compound & symmetry & system & method & result \\
\hline
ordered W$_{1.5}$Mo$_{0.5}$Rh & Fmm2 & - & BEEF-vdW & D(E) averaged from about 0.2 eV below to about 0.2 eV above E$_F$ 0.995 states/eV per atom \\
FeRhCoSi & F$\bar{4}$3m & -2% uniaxial strain along [001] & r2SCAN+rVV10 & D(E) averaged from about 0.2 eV below to about 0.2 eV above E$_F$ 0.635 states/eV per atom; average electron speed at the Fermi level 3.648 10⁵ m/s; spin polarization ratio near the Fermi energy -51.37 %; maximum spin magnetic moment on a single atom 3.245 μB; energy relative to the unstrained structure 2.083 meV/atom; uniaxial tensile stress (negative in compression) -3.042 GPa \\
L12 VIr$_3$ & - & +3% uniaxial strain along [001], other dimensions held & MGGAC & D(E) averaged from about 0.2 eV below to about 0.2 eV above E$_F$ 0.472 states/eV per atom; average electron speed at the Fermi level 5.169 10⁵ m/s \\
Pd$_2$AgAs & Fm$\bar{3}$m & - & GAM & D(E) averaged from about 0.2 eV below to about 0.2 eV above E$_F$ 0.441 states/eV per atom; average electron speed at the Fermi level 6.166 10⁵ m/s; polycrystalline shear modulus in the Voigt-Reuss-Hill approximation 27.87 GPa; VRH-averaged elastic modulus E 76.63 GPa; C$_{11}$ 121.8 GPa; C$_{12}$ 92.21 GPa \\
LiMgCuSn & F-43m & - & OFR2 & D(E) averaged from about 0.2 eV below to about 0.2 eV above E$_F$ 0.166 states/eV per atom; average electron speed at the Fermi level 8.057 10⁵ m/s \\
TaNb$_2$Cr$_2$Mo & Cmmm & +2.4% biaxial strain in the (010) plane, other dimensions held & DFT (LDA) & D(E) averaged from about 0.2 eV below to about 0.2 eV above E$_F$ 0.800 states/eV per atom; energy relative to the unstrained structure 28.02 meV/atom; mean in-plane stress σ$_∥$ (positive = tensile) 11.72 GPa \\
MgY$_3$O & Pm$\bar{3}$m & - & DFT-PBEsol & D(E) averaged from about 0.2 eV below to about 0.2 eV above E$_F$ 0.627 states/eV per atom; polycrystalline shear modulus in the Voigt-Reuss-Hill approximation 50.31 GPa; VRH-averaged elastic modulus E 122.8 GPa; C$_{11}$ 133.5 GPa; C$_{12}$ 43.17 GPa; C$_{44}$ 54.06 GPa \\
ordered Ta$_{1.5}$Nb$_{0.5}$W & P4/mmm & - & r2SCAN+SOC & D(E) averaged from about 0.2 eV below to about 0.2 eV above E$_F$ 0.944 states/eV per atom \\
NiS & Fm-3m & - & DFT-PBEsol & D(E) averaged from about 0.2 eV below to about 0.2 eV above E$_F$ 0.656 states/eV per atom; average electron speed at the Fermi level 6.916 10⁵ m/s; polycrystalline shear modulus in the Voigt-Reuss-Hill approximation 54.41 GPa; VRH-averaged elastic modulus E 146.4 GPa; total energy with respect to the R3m structure 155.5 meV/atom; ν (Hill average) 0.345 \\
Ba$_2$SrY & Cmmm & - & DFT-PBEsol & D(E) averaged from about 0.2 eV below to about 0.2 eV above E$_F$ 1.235 states/eV per atom; average electron speed at the Fermi level 2.413 10⁵ m/s; polycrystalline shear modulus in the Voigt-Reuss-Hill approximation 9.16 GPa; VRH-averaged elastic modulus E 22.78 GPa; Drude plasma energy ħω_p averaged over directions 2.265 eV; direction-averaged ρλ 32.33 10⁻¹⁶ Ω m² \\
HfCuGa2 & P4/mmm & on the lattice of TaCuGa2 & DFT (r2SCAN) & D(E) averaged from about 0.2 eV below to about 0.2 eV above E$_F$ 0.281 states/eV per atom; average electron speed at the Fermi level 7.290 10⁵ m/s; Drude plasma energy ħω_p averaged over directions 5.518 eV; intraband plasma energy for polarisation parallel to the basal plane 5.167 eV; c-axis Drude plasma frequency 6.160 eV; direction-averaged ρλ 13.79 10⁻¹⁶ Ω m² \\
ScAuAg & I4mm & +2% uniaxial strain along [110] & WC & D(E) averaged from about 0.2 eV below to about 0.2 eV above E$_F$ 0.386 states/eV per atom; average electron speed at the Fermi level 5.351 10⁵ m/s \\
Al4NAs3 & Pmm2 & on the lattice of Ga4NAs3 & DFT (r2SCAN) & D(E) averaged from about 0.2 eV below to about 0.2 eV above E$_F$ 0.019 states/eV per atom \\
Ti$_2$RuSi$_2$ & Immm & +0.8% biaxial strain in the (001) plane & DFT (r2SCAN) & D(E) averaged from about 0.2 eV below to about 0.2 eV above E$_F$ 0.644 states/eV per atom; energy relative to the unstrained structure 2.681 meV/atom; mean in-plane stress σ$_∥$ (positive = tensile) 3.534 GPa \\
VB3 & R-3m & - & DFT (r2SCAN) & D(E) averaged from about 0.2 eV below to about 0.2 eV above E$_F$ 0.344 states/eV per atom; polycrystalline shear modulus in the Voigt-Reuss-Hill approximation 160.5 GPa; VRH-averaged elastic modulus E 390.6 GPa; C$_{11}$ 578.0 GPa; C$_{12}$ 103.5 GPa; C$_{13}$ 182.8 GPa \\
PdNiAuIn & Pmmm & - & HSE03 & D(E) averaged from about 0.2 eV below to about 0.2 eV above E$_F$ 0.190 states/eV per atom; polycrystalline shear modulus in the Voigt-Reuss-Hill approximation 59.60 GPa; VRH-averaged elastic modulus E 157.9 GPa; ν (Hill average) 0.325; longitudinal sound velocity v$_l$ (polycrystalline) 4.258 km s⁻¹; transverse sound velocity v$_t$ of the polycrystalline aggregate 2.169 km s⁻¹ \\